Simulation summary

- In2Se3-oct on CdI2: r2SCAN+rVV10 with HSE06 band edges (remark: this method failed a lab check: barrier for holes) valence band step from the top layer to the bottom layer 0.204 eV
- PtSSe/Mo0.25W0.75Se2 van der Waals heterostructure: r2SCAN+rVV10 with HSE06 band edges (remark: this method failed a lab check: barrier for holes) valence band step from the top layer to the bottom layer 0.636 eV
- MoSeTe/PtTeSe van der Waals heterostructure: r2SCAN+rVV10 with HSE06 band edges (remark: this method failed a lab check: barrier for holes) valence band step from the top layer to the bottom layer -0.430 eV
- tungsten disulfide/palladium diselenide van der Waals heterostructure: r2SCAN+rVV10 with HSE06 band edges (remark: this method failed a lab check: barrier for holes) valence band step from the top layer to the bottom layer -0.151 eV
- InSe on WTeSe: r2SCAN+rVV10 with HSE06 band edges (remark: this method failed a lab check: barrier for holes) valence band step from the top layer to the bottom layer 1.021 eV
- SnSe2 on GeH: r2SCAN+rVV10 with HSE06 band edges (remark: unreliable, as it has next to no gap; this method failed a lab check: barrier for holes) valence band step from the top layer to the bottom layer 1.064 eV
- In2Se3-tet/MgAl2Se4 van der Waals heterostructure: r2SCAN+rVV10 with HSE06 band edges (remark: this method failed a lab check: barrier for holes) valence band step from the top layer to the bottom layer 0.134 eV
- ZrSSe/platinum diselenide van der Waals heterostructure: r2SCAN+rVV10 with HSE06 band edges (remark: this method failed a lab check: barrier for holes) valence band step from the top layer to the bottom layer 0.416 eV